Formula & Symmetry & Functional & Remark & Magnetic moment [μB per atom] \\
\hline
Ba$_{2}$Cu$_{3}$LaO$_{6}$ & P4/mmm & r2SCAN & - & 0.00 \\
Sc9Ir4Ge & P63/mmc & r2SCAN & the magnetic order is undecided & 0.11 \\
LaPd$_{3}$Si$_{2}$ & Imma & r2SCAN & - & 0.04 \\
Bi$_{3}$IO$_{4}$ & P4/mmm & r2SCAN+D4 & - & 0.00 \\
HInO$_{2}$ & Pmn2$_{1}$ & HSE06 & - & 0.00 \\
MnNi$_{4}$S$_{4}$ & P$\bar{4}$2m & r2SCAN+rVV10 & - & 0.11 \\
CrF$_{6}$Sc & R$\bar{3}$ & r2SCAN & - & 0.00 \\
Cs$_{3}$NaO$_{16}$Pb$_{7}$ & Cmcm & r2SCAN+rVV10 & - & 0.00 \\
O$_{6}$SrTa$_{2}$ & Pbcn & HSE06 & - & 0.00 \\
PPdZr & P6$_{3}$/mmc & r2SCAN & - & 0.00 \\
MnNi2P2 & P-4m2 & r2SCAN+rVV10 & - & 0.48 \\
BaMg15Se16 & I-43m & r2SCAN & - & 0.00 \\
CuIO$_{2}$Rb$_{3}$ & Fmmm & r2SCAN+rVV10 & - & 0.00 \\
F$_{7}$LiMn$_{2}$Ni & Imma & r2SCAN+U & the magnetic order is undecided & 0.00 \\
Cs$_{2}$HgPt & Cmcm & PBE & - & 0.00 \\
BaHgMgSb$_{2}$ & P3m1 & PBE & - & 0.00 \\
CaPt$_{5}$ & P6/mmm & r2SCAN & - & 0.00 \\
AlMn$_{2}$Ni$_{2}$ & I4/mmm & r2SCAN & - & 0.00 \\
ClO$_{3}$Sr$_{2}$V & Pmmn & r2SCAN+U+rVV10 & - & 0.00 \\
AlO$_{3}$Sc & R$\bar{3}$ & r2SCAN & - & 0.00 \\
CoFe4O8 & R3m & r2SCAN+U & - & 0.38 \\
Fe$_{2}$GeN$_{3}$ & Cmc2$_{1}$ & r2SCAN & - & 0.00 \\
Cu$_{3}$O$_{4}$Zn & Pc & r2SCAN & - & 0.12 \\
Ni$_{7}$O$_{8}$ & Pmmm & r2SCAN+U & - & 0.00 \\
HfO$_{6}$Ra$_{2}$W & P4/mbm & r2SCAN+U & - & 0.00 \\
Ba2MgAs2 & Ibam & PBE & - & 0.00 \\
FSSb & Cc & r2SCAN+D4 & - & 0.00 \\
KBa4PbGe2 & I4/mcm & r2SCAN & - & 0.12 \\
O3-type CrKO$_{2}$ & - & r2SCAN & - & 0.00 \\
LaYS2 & R-3m & PBE & - & 0.00 \\
Ba$_{2}$HfO$_{6}$Th & I4/m & r2SCAN & - & 0.00 \\
Bi$_{6}$PbTe$_{10}$ & R$\bar{3}$m & r2SCAN+rVV10 & - & 0.00 \\